Calculated properties

MgZn4S4Se [Cm], neutral Zn vacancy (site 4 of 4), 30-atom cell; DFT (PBEsol); mean outward relaxation of the nearest neighbours around the defect -0.022 Å; maximum displacement of a host atom from its unrelaxed position 0.111 Å
Al₂InP₃ [P3m1], neutral P vacancy (V_{P}) (next to 3 Al and 1 In), cell size N_atoms = 24; DFT (PBE); mean outward relaxation of the nearest neighbours around the defect -0.122 Å; maximum displacement of a host atom from its unrelaxed position 0.770 Å
TaTi3Si4 [Pmmm], neutral Ti vacancy (site 3 of 3), 32-atom cell; DFT (PBEsol); mean outward relaxation of the nearest neighbours around the defect -0.073 Å; maximum displacement of a host atom from its unrelaxed position 0.118 Å
chalcopyrite CuInSe2 [I-42d], neutral In-on-Cu antisite, 32-atom cell; DFT (PBE); mean outward relaxation of the nearest neighbours around the defect 0.246 Å; maximum displacement of a host atom from its unrelaxed position 0.249 Å
ordered Ge₀.₇₅Si₀.₂₅ [P4̄m2], neutral Ge vacancy (V_{Ge}) (next to 4 Ge), cell size N_atoms = 32; DFT (PBEsol); mean outward relaxation of the nearest neighbours around the defect -0.346 Å; maximum displacement of a host atom from its unrelaxed position 0.436 Å
Ba₃HfNb₂O₉ [P4/mmm], neutral Ba vacancy (V_{Ba}) (site 2 of 2), cell size N_atoms = 30; r2SCAN meta-GGA; mean outward relaxation of the nearest neighbours around the defect 0.029 Å; maximum displacement of a host atom from its unrelaxed position 0.081 Å
half-Heusler titanium nickel tin, neutral Sn vacancy (V_{Sn}), cell size N_atoms = 24; DFT (PBEsol); mean outward relaxation of the nearest neighbours around the defect -0.008 Å; maximum displacement of a host atom from its unrelaxed position 0.019 Å
Mo2SSe3 [P-1], neutral Se vacancy (site 3 of 3), 24-atom cell; rev-vdW-DF2; mean outward relaxation of the nearest neighbours around the defect -0.045 Å; maximum displacement of a host atom from its unrelaxed position 0.054 Å
NiPdSi₂ [Pmn2₁], neutral Si vacancy (V_{Si}) (site 2 of 2), cell size N_atoms = 32; DFT (PBE); mean outward relaxation of the nearest neighbours around the defect -0.002 Å; maximum displacement of a host atom from its unrelaxed position 0.167 Å
ordered Al₀.₅In₁.₅O₃ [R3], neutral antisite Al on the In sublattice (Al_{In}) (site 2 of 3), cell size N_atoms = 40; DFT (PBE); mean outward relaxation of the nearest neighbours around the defect -0.176 Å; maximum displacement of a host atom from its unrelaxed position 0.239 Å
Ba2ZrNbO6 [Fm-3m], neutral Zr-on-Ba antisite, 30-atom cell; DFT (PBE); mean outward relaxation of the nearest neighbours around the defect -0.035 Å; maximum displacement of a host atom from its unrelaxed position 0.547 Å
B₂NP [Cm], neutral B vacancy (V_{B}) (site 2 of 6), cell size N_atoms = 24; DFT (PBEsol) (remark: doubtful: the result may have an error that comes from the set-up or the analysis); mean outward relaxation of the nearest neighbours around the defect 0.207 Å
Cl₈Li₆Zn [Fm3̄m], neutral antisite Zn on the Li sublattice (Zn_{Li}), cell size N_atoms = 30; DFT (PBE); mean outward relaxation of the nearest neighbours around the defect 0.117 Å; maximum displacement of a host atom from its unrelaxed position 0.147 Å
N₃NbTiZr [Imm2], neutral Zr vacancy (V_{Zr}), cell size N_atoms = 30; DFT (PBE); mean outward relaxation of the nearest neighbours around the defect 0.027 Å; maximum displacement of a host atom from its unrelaxed position 0.192 Å
AlAsGaN [P3m1], neutral antisite Ga on the N sublattice (Ga_{N}), cell size N_atoms = 36; DFT (PBEsol); mean outward relaxation of the nearest neighbours around the defect 0.297 Å; maximum displacement of a host atom from its unrelaxed position 0.370 Å
Si2CGe [Cm], neutral Ge vacancy (site 2 of 3), 24-atom cell; DFT (PBEsol); mean outward relaxation of the nearest neighbours around the defect -0.220 Å; maximum displacement of a host atom from its unrelaxed position 0.492 Å
Al₂CNZr₄ [P3̄m1], neutral Al vacancy (V_{Al}), cell size N_atoms = 32; DFT (PBEsol); mean outward relaxation of the nearest neighbours around the defect -0.011 Å; maximum displacement of a host atom from its unrelaxed position 0.097 Å
AlCo₂O₄ [Imma], neutral O vacancy (V_{O}) (next to 2 Al and 2 Co), cell size N_atoms = 28; DFT (PBE); mean outward relaxation of the nearest neighbours around the defect -0.006 Å; maximum displacement of a host atom from its unrelaxed position 0.165 Å
WZ indium phosphide, neutral antisite P on the In sublattice (P_{In}), cell size N_atoms = 36; DFT (PBE); mean outward relaxation of the nearest neighbours around the defect -0.150 Å; maximum displacement of a host atom from its unrelaxed position 0.209 Å
ordered Sc₀.₈Al₀.₂N [C2/m], neutral N vacancy (V_{N}) (next to 1 Al and 5 Sc), cell size N_atoms = 30; DFT (PBE); mean outward relaxation of the nearest neighbours around the defect 0.077 Å; maximum displacement of a host atom from its unrelaxed position 0.130 Å
ordered Si₀.₅Ge₀.₅ [P1], neutral Si vacancy (V_{Si}) (site 3 of 4), cell size N_atoms = 32; DFT (PBE); mean outward relaxation of the nearest neighbours around the defect -0.329 Å; maximum displacement of a host atom from its unrelaxed position 0.495 Å
C₂NbSc [R3̄m], neutral Nb vacancy (V_{Nb}), -0.5% equibiaxial strain in (0001) ∥ cubic {111}, supercell size: 28 atoms; DFT (PBE); mean outward relaxation of the nearest neighbours around the defect 0.110 Å; maximum displacement of a host atom from its unrelaxed position 0.120 Å
CdPbSSe [R3m], neutral antisite Se on the S sublattice (Se_{S}), cell size N_atoms = 28; DFT (PBE); mean outward relaxation of the nearest neighbours around the defect 0.059 Å; maximum displacement of a host atom from its unrelaxed position 0.076 Å
C₄HfMoTi₂ [P2/m], neutral antisite Hf on the Mo sublattice (Hf_{Mo}), cell size N_atoms = 32; DFT (PBE); mean outward relaxation of the nearest neighbours around the defect 0.050 Å; maximum displacement of a host atom from its unrelaxed position 0.054 Å